Calculated properties

## MnCuLiSe<sub>2</sub> [P2<sub>1</sub>/m]
a test of r²SCAN's magnetic order (no splitting calculated) results
mean AM spin splitting at the HSE06 level: 0.000 eV

## Fe<sub>2</sub>Ba<sub>4</sub>S<sub>4</sub>I<sub>5</sub> [I4/m]
a test of r²SCAN+rVV10's magnetic order (no splitting calculated) results
mean AM spin splitting at the HSE06 level: 0.000 eV

## Tc<sub>2</sub>NiO<sub>8</sub> [P-3]
a test of r²SCAN's magnetic order (no splitting calculated) results
mean AM spin splitting at the HSE06 level: 0.000 eV

## WMnCuS<sub>4</sub> [P-42c]
a study of an altermagnet's splitting in HSE06 (with r²SCAN's k-mesh correction) results
mean AM spin splitting at the HSE06 level: 0.167 eV

## Th<sub>2</sub>FeS<sub>5</sub> [C2/c]
a study of an altermagnet's splitting in HSE06 (with r²SCAN's k-mesh correction) results
mean AM spin splitting at the HSE06 level: 0.055 eV

## RhCs<sub>2</sub>Cl<sub>6</sub> [I4/mmm]
a test of r²SCAN+rVV10's magnetic order (no splitting calculated) results
mean AM spin splitting at the HSE06 level: 0.000 eV

## KMn(SeO4)2 [P-1]
a test of r²SCAN's magnetic order (no splitting calculated) results
mean AM spin splitting at the HSE06 level: 0.000 eV

## Cu2V2O7 [Fdd2]
a study of an altermagnet's splitting in HSE06 (with r²SCAN+U's k-mesh correction) results
remark: from a coarse k-mesh
mean AM spin splitting at the HSE06 level: 0.015 eV

## cubic OsKO<sub>3</sub>
a test of r²SCAN+rVV10's magnetic order (no splitting calculated) results
mean AM spin splitting at the HSE06 level: 0.000 eV

## RuKO<sub>2</sub>F [I4<sub>1</sub>/a]
a study of an altermagnet's splitting in HSE06 (with r²SCAN's k-mesh correction) results
remark: from a coarse k-mesh
mean AM spin splitting at the HSE06 level: 0.093 eV

## Cu<sub>3</sub>Ca<sub>2</sub>O<sub>4</sub>Cl<sub>2</sub> [I4/mmm]
a test of r²SCAN's magnetic order (no splitting calculated) results
mean AM spin splitting at the HSE06 level: 0.000 eV

## MnPoO<sub>3</sub> [Pnma]
a study of an altermagnet's splitting in HSE06 (with r²SCAN+U's k-mesh correction) results
remark: from a coarse k-mesh
mean AM spin splitting at the HSE06 level: 0.017 eV

## Fe<sub>4</sub>SiO<sub>9</sub>PF [C2]
a study of an altermagnet's splitting in HSE06 (with r²SCAN+U's k-mesh correction) results
remark: from a coarse k-mesh
mean AM spin splitting at the HSE06 level: 0.170 eV

## double perovskite Cs2NaFeCl6 [Fm-3m]
a test of r²SCAN+U+rVV10's magnetic order (no splitting calculated) results
mean AM spin splitting at the HSE06 level: 0.000 eV

## Nd2CoPtO6 [P21/c]
a test of r²SCAN+U's magnetic order (no splitting calculated) results
mean AM spin splitting at the HSE06 level: 0.000 eV

## RuLa<sub>3</sub>O<sub>4</sub>N<sub>2</sub> [Pc]
a test of r²SCAN's magnetic order (no splitting calculated) results
mean AM spin splitting at the HSE06 level: 0.000 eV